We ran r2SCAN+rVV10//rev-vdW-DF2 on the dissociation of adsorbed cyclo[CH2CH2CHCHCH] into adsorbed CpH and H on the Al/Ir-terminated IrAl(110) surface (remark: not checked against measurements) and found that its reaction energy with each species adsorbed separately is -0.82 eV. When the gas-phase dissociation InMe2(NC4H8)⁺ → InMe(NC4H8)⁺ + CH3 (ligand: pyrrolidino) is calculated with ωB97M-V//ωB97X-D3(BJ) (remark: not checked against measurements), the D(0 K) is 2.07 eV. We ran r2SCAN+rVV10 on the band of the Hf-Cl stretch of Cl bonded to Hf (mixed with the torsion of OH bonded to Si; one mode per cell) at the reacting site before the step O-H* + O-HfCl3* → (O)2HfCl2* + HCl (earlier: HfCl4 binds at O-H and loses Cl as HCl) on a-SiO2 terminated by OH at an areal density of 4.1 nm⁻² (1.5 nm² cell) (remark: such values missed their lab check in r2SCAN+rVV10; one small patch, and a learned potential made the glass; less sure, as it couples to atoms that were held) and found that its harmonic frequency is 393 cm⁻¹. We ran DFT (r2SCAN) on a defect pair of an aluminum atom occupying a zinc lattice site and a nitrogen atom occupying an oxygen lattice site in zinc monoxide (charge 0) and found that its mean Bader charge on 2 Zn atoms at 3.8 Å from the defect centre is 1.27 e and its mean Bader charge on 2 Zn atoms at 4.0 Å from the defect centre is 1.27 e. When tricarbonyl(1,3-cyclohexadiene)ruthenium adsorbed on a full inhibitor layer of trimethoxy(propyl)silane (bound by Si(nPr)(OMe)3 → SiC6H15O3* + ½ H2; 1.9 per nm²), less one molecule per cell, on bare Ru(0001) surface (1.57 nm² cell, gas at 10 Pa) is calculated with transition-state theory on r2SCAN+rVV10 (remark: not checked against measurements; with estimated vibrations), the lg θeq for molecular adsorption at 250 °C, with no reactions considered is -4.2. When the gas-phase ion-pair dissociation e⁻ + CHI3 → CHI2⁺ + I⁻ + e⁻ is calculated with B2GP-PLYP-D3(BJ)//ωB97X-D3(BJ) (remark: not checked against measurements), the thermodynamic threshold (T = 0 K) is 6.70 eV. When an isolated Al atom on suspended defect-free graphene, strained 2% biaxially in tension is calculated with HSE06+rVV10 on r2SCAN+rVV10 geometries (remark: not checked against measurements), the energy barrier for passing through the monolayer from the landing site is 8.73 eV. We ran one-shot HSE06 on r2SCAN+rVV10 orbitals and geometries on a vacuum-separated HfO2 (100) slab containing 2 cation planes and constructed from the non-centrosymmetric orthorhombic structure (space group Pca2_1) (polar axis c, with 2 H2O taken up on each face per 25 Å² cell) (remark: the same calculation in r2SCAN+rVV10 missed its lab check; rough, as the bare film leaves this phase) and found that its ΔE per adsorbed H2O with respect to the clean film (negative when adsorption is favored) is -1.007 eV. When a surface Si atom (bonded to Si and 4 Ti, and to C of the adsorbate; level with the adsorbate-free surface's top heavy atom) beside reacted hexafluorobutadiene (split into C4F3 (on Si and Ti) and 3 × F (on Ti)) on bare C54-TiSi2(001) (coverage 0.64 per nm²) is calculated with PBEsol ΔSCF on r2SCAN+rVV10 geometries (remark: its lab check passed, but had no case like this; the thin slab distorts; the surface is metastable, as it has a lower form; other products may be lower), the Si 2p3/2 BE (vs. EF, one-point calibration to experiment) is 99.55 eV and the EB(Si 2p3/2) − EB(substrate Si 2p3/2) is 0.39 eV. When the reaction of Si(NHSiH3)3-NH2 (Si3N4 cluster model) with two HF in water to break the Si–N bond (3 further explicit waters, etchant at 1 mol/L, its parts already together, associative path) is calculated with PBE0-D3(BJ)/SMD//B3LYP-D4 (remark: this method missed its lab check; the change with temperature is unreliable; ωB97M-V's Si-N barriers are far below those from measured etch rates), the log10 of the per-bond transition state theory rate in s⁻¹ at 80 °C with 1 M preformed etchant complex is 7.4. We ran DFT (r2SCAN) on a Ga atom (neighbours O at 1.91, 1.93, 1.96 and 2.17 Å; H at 1.67 Å; nearest metal Ga at 3.10 Å; 1.67 Å from the defect) at an O vacancy holding one H (charge +1; as H on metal; the missing O was bonded to 1 In, 1 Ga and 1 Zn; nearest metals Ga at 2.0 Å, In at 2.3 Å, Zn at 2.5 Å, Ga at 2.8 Å and Ga at 3.2 Å) in amorphous InGaZnO4 (remark: not checked against measurements; a learned potential made the glass; without the cell's charged background, about 0.2 eV higher per unit of positive charge; with the core hole its sign may differ) and found that its initial-state Ga 1s core-level binding energy shift relative to the Ga average in the defect-free film is 0.71 eV and its initial-state contribution to the Ga 1s binding energy shift, referenced to the same atom with no defect present is 0.28 eV. We ran r2SCAN+rVV10 on MoF6 adsorbed on a full inhibitor layer of acetylacetone (enol) (bound by Hacac → C5H7O2* + ½ H2; 3.4 per nm²), less one molecule per cell, on bare TiN(100) surface (1.78 nm² cell) (remark: not checked against measurements) and found that its E_ads of the molecule (negative = bound) is -4.58 eV.